tungsten monocarbide [P-6m2], random vacancies on the C sublattice, mean over directions with stationary atoms, defect-to-lattice-site ratio 2.9:100, or 6% of the carbon positions; LDA + Kubo-Greenwood on PBEsol geometries (remark: not checked against measurements; over 15% unsure, as the sampled cells differ; the extrapolation to zero broadening is over 20% unsure); ρ_0 56.9 micro-ohm cm; residual resistivity per unit defect concentration 19 μΩ cm per % of sites
polar orthorhombic ZrO₂ (space group Pca2_1) with 3.12% of the cations replaced by Ca and 6.25% by Ta, zero pressure, one Zr₂₉Ta₂CaO₆₄ SQS; r²SCAN (remark: not checked against measurements); K_VRH 198 GPa; shear modulus (Voigt–Reuss–Hill average) 104 GPa
fluorinated wurtzite ZnO(10-10), with 11.9 F per nm², band of the antisymmetric Zn-F stretch of F bonded to two Zn (mixed with the skeletal bend at Zn bonded to two F and two O; skeletal bend at Zn bonded to four F and O; the higher in wavenumber of 2 such; 8 modes per cell), 1.3 nm² surface cell; r2SCAN+rVV10 (remark: not checked against measurements); per-cell infrared absorption intensity for light polarized normal to the surface 3.2 km/mol
Ir₂LaB₂C [I4/mmm], r2SCAN-relaxed structure; r2SCAN+SOC + Boltzmann transport with a constant mean free path (remark: the same calculation in r2SCAN missed its lab check); Hall carrier density at 295 K from the absolute value of the average Hall coefficient 1.93 ×10²² cm⁻³; μ_H/λ at 295 K (mean free path λ in nm) 2.40 cm²/Vs